Computed values

| Formula | Symmetry | Case | Functional | Remark | Equilibrium activation energy of diffusion by Rh vacancies, from its most stable site (Rh-rich) [eV] | Equilibrium activation energy of diffusion by Rh vacancies, from its most stable site (Al-rich) [eV] |
|---|---|---|---|---|---|---|
| RhAl | Pm-3m | dissolved Ga, rich limits set by the pure elements or spontaneous vacancies, ignoring other compounds | RPBE on r2SCAN geometries | the same calculation in r2SCAN missed its lab check; this route is in doubt | 8.42 | 3.66 |